First-principles data

- bare Ru(0001) slab, reaction [C6H5N]H* + Hf(OtBu)4 → [C6H5N]Hf(OtBu)3* + tBuOH (Hf(OtBu)4 = tetrakis(tert-butoxo)hafnium) at a full inhibitor layer of aniline (bound by aniline → C6H6N* + ½ H2; 1.9 per nm²), 10 Pa gas pressure, 1.57 nm² cell: transition-state theory on r2SCAN+rVV10 (remark: not checked against measurements; with estimated vibrations) Arrhenius activation energy of the reaction from the adsorbed state (250 °C) 0.69 eV, log10 of the prefactor of the reaction from the adsorbed state in s⁻¹ (250 °C) 13.1, log10 of the rate constant of the reaction from the adsorbed state in s⁻¹ (250 °C) 6.4, log10 of the reverse rate constant in s⁻¹ (250 °C) 7.9, Arrhenius activation energy of desorption of the gaseous product (250 °C) 0.89 eV, log10 of the prefactor of desorption of the gaseous product in s⁻¹ (250 °C) 14.4
- Ta (Im$\bar{3}$m, No. 229), relaxed [111] tensile loading at a fixed hydrostatic pressure of 4 GPa, with the pressurized crystal as the stress and strain reference: r²SCAN (remark: the structure may change to another form before the highest stress; past the first instability in r2SCAN) strain enthalpy (at 22.5% tensile strain) 330.8 meV/atom, strain enthalpy (at 25% tensile strain) 395.3 meV/atom, strain enthalpy (at 27.5% tensile strain) 463.8 meV/atom, strain enthalpy (at 30% tensile strain) 535.6 meV/atom, strain enthalpy (at 32.5% tensile strain) 609.4 meV/atom, strain enthalpy (at 35% tensile strain) 684.3 meV/atom
- α-cristobalite SiO2(101) with 4.9 single silanols per nm², Hf atom (in C6H20Hf2N3O3; bonded to 2 O and 3 N) of the adsorbed product of the step Hf-O-H* + Hf(NMe2)4 → Hf-O-Hf(NMe2)3* + HNMe2 (earlier: HfCl4 binds at O-H and loses Cl as HCl, then H2O replaces the grafted group's Cl with OH, releasing HCl (three times)), coverage 0.61 per nm²: r2SCAN ΔSCF on r2SCAN+rVV10 geometries (remark: its lab check passed, but had no case like this; its calibration, in a metal, may not carry over; the product may have lower forms; less sure for a transition metal in a compound) core-level Hf 4f7/2 binding energy (from the vacuum level of the adsorbate-free surface, calibrated to one measured line) 20.74 eV
- amorphous InGaZnO$_{4}$ generated with a cooling rate of 270 K/ps, O atom (bonded to 2 In and 2 Zn; 3.35 Å from the defect) at an O vacancy (charge +2; the missing O was bonded to 1 Ga and 2 Zn; nearest metals Zn at 2.2 Å, Zn at 2.4 Å, Ga at 2.5 Å, Ga at 2.7 Å and Ga at 2.7 Å): r²SCAN (remark: such values missed their lab check; a learned potential made the glass; includes a lasting rearrangement of the glass; the sign means little, as η is near 1) quadrupole coupling C_Q of ¹⁷O 3.08 MHz, field-gradient asymmetry η 0.95
- amorphous HfO2 with 6.7 OH per nm², reaction O-H* + Hf(OtBu)4 → O-Hf(OtBu)3* + tBuOH (Hf(OtBu)4 = tetrakis(tert-butoxo)hafnium) at a full inhibitor layer of (dimethylamino)trimethylsilane (bound by SiMe3(NMe2) + H* → SiC3H9* + C2H7N; 2.5 per nm²), 1.19 nm² cell: r2SCAN+rVV10 (remark: not checked against measurements; a surface atom is drawn up, over an unknown barrier; one patch of a glass that a learned potential made) reaction energy (from the separated reactants to the adsorbed products) 0.14 eV, reaction energy (from the separated reactants to the separated products) 0.69 eV
- bare Mo(110), reaction [C4H9S]* + MoCp2H2 → H* + [C4H9S]MoH(C5H5)2* (MoCp2H2 = bis(cyclopentadienyl)dihydridomolybdenum) at a full inhibitor layer of butanethiol (bound by BuSH → C4H9S* + ½ H2; 5.9 per nm²), less one molecule per cell,, 1.54 nm² cell: r2SCAN+rVV10 (remark: not checked against measurements) reaction energy (from the separated reactants to the adsorbed products) -0.34 eV, reaction energy (from the separated reactants to the separated products) 1.78 eV
- bare W(110) slab, inhibitor layer of acetic acid (bound by AcOH → C2H3O2* + ½ H2), supercell area 1.48 nm², surface density 0.7 molecules per nm²: r2SCAN+rVV10 work function 4.37 eV
- rearranged OH-terminated amorphous Al$_{2}$O$_{3}$ with 5.4 OH/nm² replaced by F, reaction OH(surface) + 1/2 F2(g) → F(surface) + 1/2 O2(g) + 1/2 H2(g), 1.11 nm² surface cell: r2SCAN+rVV10 (remark: not checked against measurements; a rebuilt layer, which a real surface needn't reach; one patch of a glass that a learned potential made) mean reaction energy (from zero up to this coverage) -0.76 eV